Task: estimate the r2SCAN ΔSCF on r2SCAN+rVV10 geometries result for an O atom (bonded to C) of intact adsorbed Co(CO)3(NO) on hydroxyl-covered monoclinic HfO₂(1̄11) with OH densities of 2.3 nm⁻² (terminal) and 2.3 nm⁻² (bridging) (adsorbed at a surface density of 0.76 × 10¹⁴ per cm²) (remark: its lab check passed, but had no case like this; a bond of the surface opens).
Answer: core-level O 1s binding energy (from the vacuum level of the adsorbate-free surface, calibrated to one measured line) 538.36 eV, core-level O 1s binding-energy shift (relative to the substrate's own line) 3.15 eV, initial-state part of the O 1s shift (relative to the substrate's own line) 2.31 eV and final-state (screening) part of the O 1s shift (relative to the substrate's own line) 0.84 eV

Task: estimate the transition-state theory on r2SCAN+rVV10 result for an isolated Co atom on the clean (101̄0) surface of wurtzite-phase ZnO (remark: this method missed its lab check on barriers; functionals disagree on its spin).
Answer: rate per path of hopping in the easiest direction (25 °C) 2e+07 s⁻¹, rate per path of hopping in the easiest direction (100 °C) 2.3e+08 s⁻¹, rate per path of hopping in the easiest direction (250 °C) 3.6e+09 s⁻¹ and rate per path of hopping in the easiest direction (400 °C) 1.6e+10 s⁻¹

Q: What does HSE06//r2SCAN+rVV10 give for a rearranged form of bare monoclinic ZrO2(001), after adsorbing 11.2 HBr per nm² (1.07 nm² cell) (remark: a rebuilt layer, which a real surface needn't reach)?
A: The shift of the vacuum level from the unmodified surface (against the potential deep in the slab) is 0.96 eV.

Q: What does DFT (r2SCAN) give for a freestanding 0.89-nm-thick (100)-oriented thin film of TaC (Fm3̄m, No. 225) (4-atomic-layer-thick film)?
A: The density of states at the Fermi level is 0.268 states/(eV atom).

Q: What does r2SCAN ΔSCF give for a Mo atom (bonded to 1 O at 2.13 Å, 1 B at 2.17 Å and 8 Mo at 2.46 to 3.01 Å; bonded to the added B; 0.3 Å into the electrode from the electrode's outer plane) at interstitial B (1.2 Å outside the electrode's outer plane) in a stack of Mo(110)/a-Al₂O₃/Mo(110) stack with 6.2 extra O atoms per nm² (remark: atoms' shifts narrowly missed their lab check; one small model of the interface; the stack has a lower, rebuilt form; includes a wider rearrangement of the stack; atoms move off their sites)?
A: The core-level Mo 3d5/2 binding energy (from the Fermi level, calibrated to one measured line) is 227.72 eV and the core-level Mo 3d binding-energy shift (relative to the mean line inside the electrode without the defect) is -0.35 eV.

Q: What does ωB97M-V/SMD//B3LYP-D4 give for the aqueous-phase reaction between CH₃C(O)OOH and GeF₂(OH)(SiH₃) forming CH₃COOH and GeF₂(OH)(OSiH₃) (undissociated solutes at 1 mol L⁻¹ in pure water, no explicit solvent molecules) (remark: checked against only a few measurements)?
A: The Gibbs energy of reaction at 25 °C is -418.8 kJ/mol and the electronic energy of reaction is -426.5 kJ/mol.

Q: What does CCSD(T) with a fixed core hole on r2SCAN+rVV10 geometries give for an O atom (bonded to S; one of 2 alike) of gaseous methanesulfonic acid (MeSO3H) (molecule in vacuo)?
A: The core-level O 1s binding-energy shift (relative to O bonded to 2 H in gaseous H2O) is -1.39 eV.

Q: What does optB86b-vdW give for a parallel bilayer of MgBr₂ along the sliding pathway from AbC/AbC to AbC/BcA stacking (sites labeled bottom to top, uppercase for anions and lowercase for cations) (remark: not checked against measurements; sensitive to the choice of valence shells)?
A: The interlayer binding energy (in AbC AbC stacking) is 15.90 meV/Å², the sliding barrier (out of AbC AbC stacking) is 12.37 meV per unit cell, the sliding barrier per area (out of AbC AbC stacking) is 0.976 meV/Å², the sliding barrier (out of AbC BcA stacking) is 9.97 meV per unit cell and the peak interlayer shear stress (out of AbC AbC stacking) is 216 MPa.

Q: What does RPBE//r2SCAN+rVV10 give for the reaction Al* + 3 F* + 2 CF3COOH(g) → AlF(CF3COO)2(g) + 2 HF(g) at the added Al atom (originally bonded to 5 F) on α-AlF₃(011̄2) with one extra AlF₃ formula unit (cell area 1.92 nm²) (remark: r2SCAN+rVV10 missed its lab check on which materials etch)?
A: The overall reaction energy per atom removed is 2.04 eV.

Task: estimate the DFT (r2SCAN) result for an oxygen self-interstitial neighboring an aluminum dopant on an yttrium site (Oᵢ–Al_{Y}) in C-type Y₂O₃ (charge +2, C1 symmetry, local vibrational mode: the 3rd highest of 3) (remark: may lie within the host's longitudinal optical band).
Answer: share of the mode's kinetic energy (on the defect's Al) 0.26, share of the mode's kinetic energy (on an O 1.84 Å from the defect's Al, the higher in share of 2 such) 0.17, share of the mode's kinetic energy (on the defect's O) 0.14, share of the mode's kinetic energy (on an O 1.84 Å from the defect's Al, the lower in share of 2 such) 0.14, share of the mode's kinetic energy (on an O 1.46 Å from the defect's O) 0.07 and share of the mode's kinetic energy (on an O 1.45 Å from the defect's O) 0.07

Task: estimate the r2SCAN+rVV10//rev-vdW-DF2 result for the reaction Ni(CH2CHCH2)(Cp)* → Ni(CH2CHCH2)* + (Cp)* on Al/Ni-terminated NiAl(110) precovered with 12.8 Al per nm² (A = 0.94 nm²) (remark: the same calculation in rev-vdW-DF2 missed its lab check on clean surfaces' barriers; the barrier may be far too high, as the path may not begin at the reactant's lowest pose; the saddle has no imaginary mode on a rigid slab; DFT didn't follow the whole path).
Answer: energy of the transition state relative to the gas-phase reactant -0.80 eV

Task: estimate the r2SCAN+rVV10 result for a short-circuited Ru(0001)/wurtzite AlN(0001)/Ru(0001) capacitor (8 cation planes thick, hcp Ru strained to fit the film, abrupt single-domain model, with 1 N added for each outermost cation at its top interface) (remark: not checked against measurements; such voltages were far off in lab checks, mostly with the wrong sign).
Answer: built-in voltage (top electron barrier minus bottom, at zero displacement field) 0.10 V

Task: estimate the DLPNO-CCSD(T)/CBS//B3LYP-D4 plus ωB97M-V/SMD solvation result for Si-Si bond cleavage in Si(OH)₃-SiH₂SiH₃ (a cluster model of silicon) by F⁻ in aqueous solution (associative attack at 1 molar etchant, with 3 more water molecules included explicitly) (remark: this method missed its lab check).
Answer: Gibbs energy of the product complex relative to the separated reactants (25 °C) -80.1 kJ/mol

Task: estimate the ωB97M-V//ωB97X-D3(BJ) result for the gas-phase dissociative ionization e⁻ + Ni(OH)(dmamp) → Ni(dmamp) + OH⁺ + 2 e⁻ (dmamp: 1-dimethylamino-2-methyl-2-propoxo) (remark: not checked against measurements).
Answer: thermochemical threshold energy at 0 K 17.12 eV

Q: What does DFT (r2SCAN) give for a magnesium dopant on a silicon site neighboring carbon on the silicon site (Mg_{Si}–C_{Si}) in 4H-SiC (hk configuration on Si sites, total magnetic moment 3 μ_B for q = +1 and 2 μ_B for q = 0) (remark: the spin is unsure; such energies were too low in their lab check)?
A: The vertical emission energy if radiative (electron capture at charge +1) is 2.34 eV and the vertical photoionization energy (hole release from charge +1) is 0.27 eV.

Task: estimate the LAK on r2SCAN geometries result for an In atom (bonded to 5 O at 2.09 to 2.21 Å) in a-In–Ga–Zn–O with cation ratio In:Ga:Zn = 3:2:1 (quenched, defect-free, sample ID 4) (remark: such values missed their lab check, which had only other elements; a learned potential made the glass).
Answer: quadrupole coupling C_Q of ¹¹⁵In 237 MHz

Q: What does ωB97M-V/SMD//B3LYP-D4 give for HF₂⁻-induced Si–Si cleavage of SiH(SiH₃)₂-SiH₃ in water (cluster model for Si) (associative attack at 1 molar etchant, with 4 more water molecules included explicitly) (remark: this method missed its lab check; the change with temperature is unreliable)?
A: The Gibbs energy barrier at 80 °C (largest rise from the reactants or any minimum reached first) is 130.1 kJ/mol and the log10 of the Eyring rate per bond in s⁻¹ (80 °C, 1 mol/L of etchant) is -6.4.

Q: What does DD-r2SCAN give for an yttrium dopant on an aluminum site neighboring a hafnium dopant on an aluminum site (Y_{Al}–Hf_{Al}) in AlN (ground-state configuration in each charge state) (remark: its two charges lie on unlike sites or axes; not checked against measurements)?
A: The transition level above valence band (+1/0) is 5.05 eV, the pressure coefficient of the transition level's height above the valence band (+1/0) is 13 meV/GPa and the pressure coefficient of the transition level's depth below the conduction band (+1/0) is 31 meV/GPa.

Q: What does PBEsol on r2SCAN geometries give for Ti migration by the vacancy mechanism in RuSi (Pm-3m) (on Ru's site, paired with a vacancy of Ru, rich limits set by the pure elements or spontaneous vacancies, ignoring other compounds) (remark: the same calculation in r2SCAN missed its lab check; an upper bound; sensitive to the numerical settings; diffusion in real samples may be far faster)?
A: The activation energy of diffusion with equilibrium vacancies (Ru-rich) is 5.03 eV and the activation energy of diffusion with equilibrium vacancies (Si-rich) is 4.11 eV.

Q: What does B3LYP-D4/C-PCM give for the fifth transition state in the aqueous cleavage of the Si-N bond of Si(NH2)2(OH)-NHSiH3 (a cluster model of silicon nitride) by OH⁻ (4 further explicit waters, etchant at 1 mol/L, associative path; at this point: H transfer)?
A: The Si-N distance (bond to the leaving group) is 2.090 Å and the magnitude of the imaginary frequency is 783 cm-1.

Task: estimate the RPBE-D3(0) on r2SCAN+rVV10 geometries result for one fluorine atom on suspended defect-free monolayer 1H-MoS₂ (landing-site geometry).
Answer: net spin moment 1 μB

Q: What does transition-state theory on PBEsol with r2SCAN+rVV10's prefactor give for a single Ru adatom at a close-packed step on the Pt(100) surface (remark: the same calculation in r2SCAN+rVV10 missed its lab check on barriers)?
A: The rate per path of descending the step by a hop (25 °C) is 1e-12 s⁻¹, the rate per path of descending the step by a hop (100 °C) is 8.6e-08 s⁻¹, the rate per path of descending the step by a hop (250 °C) is 0.035 s⁻¹ and the rate per path of descending the step by a hop (400 °C) is 44 s⁻¹.

Q: What does RPBE give for interstitial B at the coincidence interface of tetragonal MoSi2(110) with TiN(001) (areal solute density 1/1.06 nm⁻², commensurate 6:12 surface cells, θ = 1.7°, ε(TiN) = 2.7%, -3.8%) (remark: not checked against measurements; an idealized interface, with no sites tried inside the TiN)?
A: The segregation energy from an interstitial site in bulk MoSi2 (negative if bound) (most stable site) is -2.47 eV.

Q: What does HISS give for an O vacancy with added H and OH near the interface of nitrided SiO2 on the polar faces of 4H-SiC (nitrided a-SiO₂ on 4H-SiC(0001), Si face, interface 1, 0.9 Å into the SiO₂) (remark: one site in one model; a metastable level in HSE06; a lower structure may be missing; its rebonding leaves an atom further out short of a bond; the defect moves or rebonds away from this site; the same calculation in HSE06 missed its lab check)?
A: The transition level above valence band of 4H-SiC (+2/+1) is 2.79 eV.